Simulation summary

crystal, space group, system, theory, remark, result
cubic yttrium oxide, -, "Si at the Y position next to a H interstitial (Si_Y–H_i), charge 0, C3 symmetry, local vibrational mode: the 3rd highest of 4, 2-fold degenerate", RPBE at r2SCAN's lattice, "its lab check passed, but had no case like this; the structure may be metastable in r2SCAN", mode frequency (harmonic) 765 1/cm
bixbyite indium oxide, Ia-3, "N at the O position next to Zn at the In position (N_O–Zn_In), charge +3, C1 symmetry, local vibrational mode: the 3rd highest of 3", HSE06 at r2SCAN's lattice, "its lab check passed, but had no case like this", mode frequency (harmonic) 695 1/cm
uncovered (0001) face of ruthenium, -, "band of the symmetric Ru-O stretch of O bonded to three Ru (one mode per cell) at the reacting site after the step OMe* → O* + CH3* (earlier: OMe is adsorbed alone), supercell cross-section 1.0 nm²", DFT (PBEsol), such values missed their lab check in r2SCAN+rVV10; the product may have lower forms, harmonic normal-mode frequency 518 1/cm
"hydroxylated monoclinic HfO2(001), with 7.6 bridging OH per nm²", -, "band of the antisymmetric Hf-O stretch of OH bonded to two Hf (mixed with the bend of OH bonded to two Hf; one mode per cell) at the reacting site after the step O-H* + (O)2HfCl2* → (O)3HfCl* + HCl (earlier: HfCl4 binds at O-H and loses Cl as HCl, then the grafted group loses Cl as HCl to another O-H; one surface proton had also moved), 1.1 nm² cell", DFT (PBEsol), "such values missed their lab check in r2SCAN+rVV10; the product may have lower forms; less sure, as it couples to atoms that were held", harmonic normal-mode frequency 539 1/cm
Q³ α-cristobalite SiO2(101) surface (4.9 SiOH nm⁻²), -, "band of the O-H stretch of weakly hydrogen-bonded OH bonded to Si (one mode per cell) at the reacting site after the step O-H* + SiMe3(NEt2) → O-SiMe2(NEt2)* + CH4, supercell cross-section 1.6 nm²", DFT (PBEsol), such values missed their lab check in r2SCAN+rVV10; the product may have lower forms, harmonic normal-mode frequency 3543 1/cm
ZnO (zinc oxide), -, "Cu at the Zn position next to S at the O position (Cu_Zn–S_O), charge +2, C1 symmetry, local vibrational mode: the 3rd highest of 3 found about its light atoms, mostly of atoms other than the defect's S, in a phonon gap", PBEsol at r2SCAN's lattice, "its lab check passed, but had no case like this", mode frequency (harmonic) 278 1/cm
2H-tungsten diselenide, P63/mmc, "Mo at the W position next to P at the Se position (Mo_W–P_Se), 2H polytype, at the measured lattice, charge -1, Cs symmetry, local vibrational mode: the 2nd highest of 4", DFT (PBEsol), -, mode frequency (harmonic) 333 1/cm
zinc-blende GaP, F-43m, "Si on Ga's site next to interstitial H, charge 0, C3v symmetry, local vibrational mode: the 3rd highest of 4, 2-fold degenerate", PBEsol at r2SCAN's lattice, -, harmonic wavenumber for a supercell of 64 lattice sites with single-k-point sampling 461 1/cm
(0001) surface of β-Si3N4 bearing 6.0 NH2 and 6.0 NH per square nanometer, -, "band of the C-C stretch of CH bonded to two C and Ru (mixed with the bend of CH bonded to two C and Ru; the higher in wavenumber of 2 such; 2 modes per cell) at the reacting site after the step N-H* + RuCp2 → N-Ru(C5H5)* + CpH, supercell cross-section 1.5 nm²", rev-vdW-DF2, such values missed their lab check in r2SCAN+rVV10; the product may have lower forms, mean harmonic wavenumber weighted by IR intensity 1340 1/cm
amorphous InGaZnO4 with 6.9 OH per nm², -, "band of the In-O stretch of OH bonded to Ga and In (mixed with the skeletal bend at OH bonded to Ga and In; skeletal bend at Mo bonded to Cl and four O; one mode per cell) at the reacting site before the step O-H* + O-MoO2Cl* → (O)2MoO2* + HCl (earlier: MoO2Cl2 binds at O-H and loses Cl as HCl), 1.2 nm² cell", DFT (PBEsol), "such values missed their lab check in r2SCAN+rVV10; one small patch, and a learned potential made the glass; less sure, as it couples to atoms that were held", harmonic normal-mode frequency 404 1/cm
GaN (gallium nitride), -, "Si at the Ga position next to a missing Ga atom (Si_Ga–v_Ga), charge -2, C1 symmetry, local vibrational mode: the 2nd highest of 6 found about its light atoms, mostly of atoms other than the defect's Si", PBEsol at r2SCAN's lattice, "the defect has a further local mode, which wasn't calculated; may lie within the host's longitudinal optical band", mode frequency (harmonic) 741 1/cm
"α-Al2O3(0001) (hydroxylated, bridging OH: 15.3 nm⁻²)", -, "band of the Al-O stretch of OH bonded to two Al (3 modes per cell) at the reacting site after the step O-SiMe3* + Al2Me6 → O-Al2Me5* + SiMe4 (earlier: SiMe3(NMe2) binds at O-H and loses NMe2 as HNMe2), supercell cross-section 1.4 nm²", DFT (PBEsol), "such values missed their lab check in r2SCAN+rVV10; the product may have lower forms; less sure, as it couples to atoms that were held", mean harmonic wavenumber weighted by IR intensity 657 1/cm
quartz-type germanium dioxide, -, "missing O atom next to a H interstitial (v_O–H_i), charge -1, C2 symmetry, local vibrational mode: the 3rd highest of 4, mostly of atoms other than the defect's H, in a phonon gap", RPBE at r2SCAN's lattice, "its lab check passed, but had no case like this; the structure may be metastable in r2SCAN", mode frequency (harmonic) 394 1/cm
uncovered (110) face of copper, -, "gain peak (mostly the antisymmetric C-H stretch of CH3 bonded to Si; the higher in wavenumber of 2 such) in the infrared difference spectrum (after less before, reacting groups only, field normal to the surface, 20 cm-1 line width) of the step SiMe3(NMe2) → SiMe3* + NMe2*, supercell cross-section 1.1 nm²", r2SCAN+rVV10, such values missed their lab check in r2SCAN+rVV10; the product may have lower forms, harmonic normal-mode frequency 3090 1/cm
(SH + H)/Ge(100)-(2×1) with one pair on every dimer and all pairs oriented alike along the row, -, "band of the bend of SH bonded to Ge (3 modes per cell) at the reacting site before the step S-H* + Hf(NMe2)4 → S-Hf(NMe2)3* + HNMe2, supercell cross-section 1.3 nm²", DFT (PBEsol), -, mean harmonic wavenumber weighted by IR intensity 696 1/cm
saturated AlN(10-10) with one Al–OH bond per topmost Al and one N–H bond per topmost N, -, "band of the Al-O stretch of O bonded to Al and Hf (mixed with the Hf-O stretch of O bonded to Al and Hf; one mode per cell) at the reacting site after the step O-H* + HfCl4 → O-HfCl3* + HCl, supercell cross-section 0.9 nm²", HSE06-D3(BJ), the product may have lower forms, harmonic normal-mode frequency 938 1/cm